First-principles data

compound, symmetry, system, functional, remark, result
"surface of amorphous HfO2, initially bare, with 10.0 HF per nm² added", -, "recoil ejection of HF from the surface, kick along the outward normal to the group HF as a whole, which has 1 F-Hf bond to the surface and whose F lies 1.84 Å below the highest atom, 1.19 nm² cell at 0 K", r2SCAN molecular dynamics, "not checked against measurements; may be off, as the trajectory didn't conserve energy well; a learned potential made the glass; the threshold for a recoil of one of its atoms alone could be quite different", threshold recoil energy Eth 1.52 eV; threshold recoil energy normalized to the frozen-atom removal energy 0.92
Sn interstitial in a-Pd80Si20, -, "relaxed from the largest voids, mean over sites", RPBE on r2SCAN geometries, not checked against measurements; a learned potential made the glass, "dissolution energy relative to bulk Sn -0.60 eV; E_sol(TS) of the lowest-barrier hop, ref. bulk Sn 0.33 eV"
α-Al2O3, "R-3c, #167", "pair made of O-site C and Al-site Y, charge +1, spin 1/2, about C1 symmetry, nucleus: C with 1 O at 1.54 Å, 3 Al at 1.98 to 2.10 Å and 1 Y at 2.49 Å, part of the defect and with the most spin", PBEsol on HSE06 geometries, "a lower, rearranged state exists", ¹³C Fermi contact term a 58.6 MHz; anisotropic ¹³C HFC A_aniso (A∥ = A_iso + 2A_aniso) 65.2 MHz; atomic spin population (Voronoi partitioning) 0.649 electrons
unpassivated GaAs(110) surface, -, "etch step *GaCl2 + Cl2(g) → *GaCl2-Cl + Cl (on 1 As), where Cl is shared with Ga (Cl2 splitting its Cl-Cl bond; once the site has reacted with 2 Cl2), 1.35 nm² cell", r2SCAN+rVV10, the molecule first splits at other atoms; the saddle covers only a later part of the step; charges from the smooth valence density, overall Bader (AIM) charge on the atoms of gas-phase origin at the TS geometry -1.05 e
OH adsorbed on (CH3)3CN-precovered Mo(110) with 2.9 (CH3)3CN per nm², -, 1.75 nm² cell, optB88-vdW//rev-vdW-DF2, the same calculation in rev-vdW-DF2 missed its lab check on clean surfaces, formation energy relative to H2O(g) and H2(g) -1.40 eV
adsorbed SiHI2 on Si-terminated Mo3Si(110) carrying 8.9 pre-adsorbed Cl per nm², -, 1.35 nm² cell, rev-vdW-DF2, the surface itself rearranges, "net QTAIM charge on the adsorbate 0.11 e; work function change upon adsorption, ΔΦ -0.26 eV; top harmonic vibrational frequency of the adsorbed species 2174 cm^-1"
β-Ga2O3, -, "pair made of O-site Cl and Ga-site Fe, charge +1, spin 5/2, on the O site with 3 Ga at a mean 1.91 Å and the Ga site with 6 O at a mean 2.00 Å, about C1 symmetry, nucleus: O with 3 Ga at 1.87 to 2.13 Å and 1 Fe at 1.94 Å, 1.94 Å from the atom with the most spin", r2SCAN on HSE06 geometries, in a test radical the isotropic part was over 25% off the all-electron value, Fermi contact hyperfine coupling a_iso of ¹⁷O -13.3 MHz; anisotropic ¹⁷O hyperfine coupling constant b (A∥ = a + 2b) -3.29 MHz
Ge atom inserted into amorphous SiOCN containing 11% H, -, "charge +1, mean over cells' lowest sites", r2SCAN meta-GGA, this method missed its lab check; the glass is a bond-switching model, minimum interatomic distance to Ge 2.08 Å
α-cristobalite SiO2(101) with 4.9 single silanols per nm², -, "band of the antisymmetric Mo-Cl stretch of Cl bonded to Mo (one mode per cell) at the reacting site after the step O-MoCl4* + AlEt3 → O-MoEtCl3* + AlEt2Cl (earlier: MoCl5 binds at O-H and loses Cl as HCl), 1.6 nm² cell", r2SCAN+rVV10, the product may have lower forms, mean bond length ⟨r⟩ of the stretching bonds 2.296 Å; bond-parallel Cartesian force constant k∥ between the two bonded atoms 10.7 eV/Å²
elementary step HCOOH* → COOH* + H* on PF3-covered Rh(111) with 3.0 preadsorbed PF3 per nm², -, 1.01 nm² cell, r2SCAN+rVV10//rev-vdW-DF2, not checked against measurements; the slab's lower magnetic state isn't used, "surface reaction energy ΔE, each adsorbate in its own cell -0.73 eV"
amorphous gallium zinc oxide with an atomic Ga:Zn ratio of 5:1, -, "O atom (bonded to 2 Ga and 1 Zn; 1.92 Å from the defect) at interstitial H (charge +1; as a hydroxyl; nearest metals Ga at 2.4 Å, Ga at 2.4 Å, Ga at 2.8 Å, Zn at 2.9 Å and Ga at 3.0 Å)", r2SCAN meta-GGA, such values missed their lab check; a learned potential made the glass, ¹⁷O C_Q 4.78 MHz; EFG asymmetry parameter η 0.57
SiH2CH3–H bond-breaking step SiH3CH3* → SiH2CH3* + H* on Si-terminated NiSi2(111) with 1.7 PF3 nm⁻² preadsorbed, -, 1.15 nm² cell, harmonic transition-state theory on RPBE//rev-vdW-DF2, an adsorbed state may be short-lived, "log10 of the reverse rate coefficient in s⁻¹ per surface site at 300 °C, for unit coverages of the reacting species -2.7"
monoclinic As2Te3, -, "Ag interstitial defect, in the growth that favours it most, with chemical potentials relative to the elements of -0.12 eV for Ag", r2SCAN+rVV10 with HSE06 band edges, a lower state may be missing; not converged with the cell's size; not checked against measurements, formation energy at the VBM for charge state +3 0.40 eV
monoclinic ZrO2, -, "Zr-site Tc, net spin 1 μB at charge -2 and 2 μB at charge -3", HSE06 hybrid DFT, "the spin is unsure; a lower electronic state was found; one charge is never the lowest (negative U); one vibration describes it poorly; such barriers missed their lab check, and real ones can be far lower", classical electron capture barrier at charge -2 from the configuration coordinate diagram 0.81 eV
amorphous 1:2:1 indium-gallium-zinc oxide, -, "O atom (neighbours Ga at 1.81 Å (which has 4 O), Zn at 1.87 Å (3 O), In at 2.08 Å (5 O); 2.71 Å from the defect) at an O vacancy (charge 0; the missing O was bonded to 1 In, 1 Ga and 1 Zn; nearest metals Ga at 1.7 Å, In at 1.8 Å, Zn at 1.9 Å, Ga at 3.7 Å and In at 4.0 Å)", r2SCAN meta-GGA, not checked against measurements; a learned potential made the glass; with the core hole its sign may differ, "initial-state ΔBE(O 1s) vs. the O mean in the defect-free film -0.27 eV; O 1s binding energy shift in the initial-state approximation, relative to the same atom without the defect 0.29 eV"
Ni at the fcc Cu Σ17(410)[001] symmetric tilt grain boundary, -, one solute atom per 0.79 nm², r2SCAN meta-GGA, not checked against measurements, "surface segregation energy from a substitutional site in bulk Cu, solute at its most stable site on either fracture surface (negative if bound) 0.00 eV"
"interstitial Bi atom in amorphous hydrogenated silicon nitride, a-SiN:H, containing 20 at.% H", -, "charge +3, Fermi level at mid-gap, mean over cells' lowest sites", DD-PBE0 on r2SCAN geometries, not checked against measurements; the glass is a bond-switching model; the guest binds to a flaw of the glass in some cells, solution energy relative to a free Bi atom 2.87 eV
"one Pb atom on free-standing monolayer 1H-MoS2 with a 21.8° tilt boundary of pentagons and heptagons, with Mo-Mo bonds", -, at the transition state for passing through, r2SCAN+rVV10, the spin state depends on the k-mesh, Hirshfeld moment on Pb 0.02 μ_B; net spin moment 2 μ_B
amorphous indium zinc oxide with an atomic In:Zn ratio of 1:5, -, "O atom (neighbours Zn at 1.94 Å (which has 4 O), Zn at 1.96 Å (4 O), Zn at 1.96 Å (4 O), Zn at 2.03 Å (5 O)), defect-free, quenched sample 5", r2SCAN ΔSCF, not checked against measurements; a learned potential made the glass, core-electron binding energy shift ΔCEBE of O 1s from the O mean in the defect-free film 0.20 eV
Pt, "Fm-3m, #225", "suspended (111)-oriented film, 1.13 nm in thickness,, 5 atomic layers, with 7.5 H atoms/nm² adsorbed in an ordered layer on the top face", RPBE on rescaled PBEsol geometries, this method missed its lab check on elements' work functions, average work function of the top and bottom surfaces 5.48 eV
HfC, "Fm-3m, #225", W(i) migration, r2SCAN meta-GGA, -, net Bader charge of the W atom in the transition state 0.89 e; m_W at the TS 0 μ_B; relaxation volume at the saddle point 28.7 Å³; d_min(W-C) at the TS 1.97 Å; d_min(W-Hf) at the TS 2.29 Å
reaction Hf(cyclo[CCHCHCHCH])CpCl2* → HfCpCl2* + cyclo[CCHCHCHCH]* on Si-terminated HfSi(210) (axes b < c < a), -, -, harmonic transition-state theory on RPBE//rev-vdW-DF2, no saddle was found on the path, "log10 of the reverse rate coefficient in s⁻¹ per surface site at 300 °C, for unit coverages of the reacting species 0.9"
diamond (C), -, "pair made of an Al substitutional and a N substitutional, charge -2, atom: N with 2 C at 1.36 Å and 1 Al at 1.68 Å, part of the defect", HSE06 ΔSCF on r2SCAN geometries, such values missed their lab check; one k-point can split like atoms by about 0.3 eV, N 1s BE shift referenced to the nitrogen-on-carbon defect with charge +1 -8.56 eV
interstitial O near the interface of amorphous La2O3 on amorphous SiO2, -, "5.3 Å into the amorphous La2O3 from interface 1, bonded to 3 La + 1 O at charge +2, bonded to 4 La at charge -2", TASK, one site in one model; the same calculation in HSE06 missed its lab check, (+2/0) charge transition level above the a-La2O3 VBM 0.75 eV